formula  space group  case  method  remark  magnetic moment [Bohr magnetons per atom]
tetragonal Co3CuAl2  P4mm, tetragonal  -  r2SCAN meta-GGA  -  0.64
tetragonal VNi5As  P4/mmm, tetragonal  -  HSE12  -  0.29
monoclinic Co4Fe4Pd3PtNi4  C2/m, monoclinic  -  BEEF-vdW  -  1.38
orthorhombic FeSO4 (100) surface  Pmn21, orthorhombic  film 8.9 angstroms in thickness  HSE06 hybrid DFT  not the ground state  0.67